Computed values

PBE0-D3(BJ)/SMD//B3LYP-D4 gives the aqueous cleavage of the Si-O bond of Si(CF3)(OH)2-OSiH3 (a cluster model of a low-k film or a silane's monolayer) by water (helped by H3PO4) (1 M etchant, 3 more waters treated explicitly, associative channel) (remark: this method missed its lab check) a Gibbs energy of the reactant complex relative to the separated reactants (25 °C) of 7.5 kJ/mol, a Gibbs energy of the first transition state relative to the separated reactants (Si-O forms, 25 °C) of 42.7 kJ/mol, a Gibbs energy of the first intermediate relative to the separated reactants (adduct, 25 °C) of 41.7 kJ/mol, a Gibbs energy of the second transition state relative to the separated reactants (2 H transfers, 25 °C) of 53.4 kJ/mol, a Gibbs energy of the second intermediate relative to the separated reactants (adduct, 25 °C) of 43.9 kJ/mol and a Gibbs energy of the third transition state relative to the separated reactants (H transfer, 25 °C) of 51.1 kJ/mol.